First-principles data

At the PBEsol ΔSCF on r2SCAN+rVV10 geometries level, a surface Al atom (bonded to F and 2 O, and to Cl of the adsorbate; 1.0 Å below the adsorbate-free surface's top heavy atom) beside intact adsorbed TaCl5 on F-terminated amorphous Al2O3 (7.2 F nm⁻²) (coverage 0.90 per nm²) (remark: its lab check passed, but had no case like this; one small patch, and a learned potential made the glass; the surface is metastable, as it has a lower form; a bond of the surface opens) shows an Al 2p3/2 relative binding energy (substrate line set to zero) of -0.30 eV.